Calculated properties

With ωB97M-V//r²SCAN+rVV10, we obtain for the reaction O-Hf(NEtMe)3* + HCOOH → O-Hf(NEtMe)2(O2CH)* + HNEtMe (co-reactant's ligand exchange; following O-H* + Hf(NEtMe)4 → O-Hf(NEtMe)3* + HNEtMe; the grafted Hf is bonded to one O and one OH of the surface) on α-cristobalite SiO2(101) with 4.9 single silanols per nm² (1.63 nm² cell) (remark: not checked against measurements) an adsorption energy prior to reaction, negative for binding of -0.74 eV and an E(separated products, best site found) − E(separated reactants) of -1.11 eV.

With RPBE//r²SCAN+rVV10, we obtain for the reaction Si2H6(g) → SiH3* + SiH3* (dissociative adsorption; the two halves go to facing atoms of two dimer rows) at whichever two nearby dimer atoms give the lowest path (bare Si and bare Si) on clean Si(001)-2×1, strained by −1.5% in its plane (2.29 nm² cell) (remark: not checked against measurements) an adsorption energy prior to reaction, negative for binding of 0.14 eV and a reaction energy relative to the separated reactants, product at the best site found of -1.72 eV.